According to HSE06, Nb3CoBi [P21/m, monoclinic] has a DOS within ~0.4 eV of EF of 0.469 states/eV per atom.

At the PBEsol level, a neutral Pd-site vacancy (VPd) (4-fold site) in Y2IrPd3Ga4 [P-4m2, tetragonal] (simulation box of 30 atoms) shows a DOS within ~0.4 eV of EF of 0.567 states/eV per atom.

According to PBEsol, Zr6O3N [R3] has a DOS within ~0.4 eV of EF of 0.414 states/eV per atom and a Zr3O2–Zr3N2 mixing energy (R-3c endmembers as reference) of -11.05 meV per atom.

At the SCAN+rVV10 level, ordered PdTe1.25S0.75 [P3m1, trigonal] shows a DOS within ~0.4 eV of EF of 0.431 states/eV per atom.

At the PBEsol level, a neutral Fe-site vacancy (VFe) (site 4 of 4) in Fe4Co5Ni7 [P2/m, monoclinic] (simulation box of 32 atoms) shows a DOS within ~0.4 eV of EF of 1.007 states/eV per atom, an electron spin polarization in an energy window around EF of -48.17 %, a net magnetic moment of the simulation cell (spin only) of 43.49 Bohr magnetons and a max. atomic spin moment ms of 2.748 Bohr magnetons.

According to LDA, NiAl2O4 [I41/amd, tetragonal] has a DOS within ~0.4 eV of EF of 0.451 states/eV per atom, an electron spin polarization in an energy window around EF of -99.65 % and a max. atomic spin moment ms of 1.584 Bohr magnetons.

At the HSE12s level, neutral antisite Ir on the Ga sublattice (IrGa) in TiIr2Ga [I4/mmm, tetragonal] (simulation box of 32 atoms) shows a DOS within ~0.4 eV of EF of 0.257 states/eV per atom.

According to vdW-DF-C09, O incorporated on the N sublattice (ON) (site 2 of 2) in Sc5ZrN6 [C2/m, monoclinic] (1 in every 18 substituted) has a DOS within ~0.4 eV of EF of 0.164 states/eV per atom.